{"formula": "α-cristobalite SiO₂(101) surface with 4.9 single silanol groups per nm²", "case": "band of the rock of CH3 bonded to C (mixed with the C-C stretch of CH2 bonded to C and Si; skeletal bend at Si bonded to C, two Cl and O; the lower in wavenumber of 2 such; one mode per cell) at the reacting site after the step O-H* + Si(nPr)Cl3 → O-Si(nPr)Cl2* + HCl, 1.6 nm² supercell", "xc": "PBEsol", "remark": "not checked against measurements; the product may have lower forms", "infrared intensity (per cell, field normal to the surface) [km/mol]": 0.0}